{"compound": "ZrPtSSe3", "space_group": "Cm", "system": "sheet, 1L", "method": "LDA+SOC", "remark": "doubtful", "CBM depth below vacuum [eV]": 4.98}
{"compound": "Sc3CoZn2", "space_group": "P4/mmm", "system": "(110) surface, 4.5 Å film", "method": "GGA-PBEsol", "average nearest-neighbor distance [Å]": 2.586, "extent of the slab's atomic coordinates along the surface normal [Å]": 2.317, "separation of the closest pair of atoms [Å]": 2.439}
{"compound": "La2Cu7AgSi4", "space_group": "Cm", "method": "GGA-PBEsol", "formation energy from the elements [eV per atom]": -0.40}
{"compound": "BaMg2AuAg", "space_group": "I4mm", "system": "(100) face, 8.9 Å thick layer", "method": "mBEEF", "electron work function [eV]": 3.36}
{"compound": "Fe10Si", "space_group": "C2/m", "system": "(100) surface, 5.0 Å film", "method": "r²SCAN", "net magnetic moment μ [μB per atom]": 2.65}
{"compound": "Ga6Al2P7Sb", "space_group": "P1", "system": "In_Al defect (next to 2 P and 2 Sb), on 1 of 4 sublattice sites", "method": "BEEF-vdW", "remark": "doubtful: it includes the strain energy of another functional's geometry", "substitution energy [eV]": 0.96}
{"compound": "AuI", "space_group": "Cmme", "system": "Te_I defect, on 1 of 16 sublattice sites", "method": "rVV10", "substitution energy [eV]": 1.14}
{"compound": "HfPdCuSi2", "space_group": "I-4m2", "system": "(100) face, 5.6 Å thick layer", "method": "r²SCAN", "surface formation energy [J/m²]": 2.00}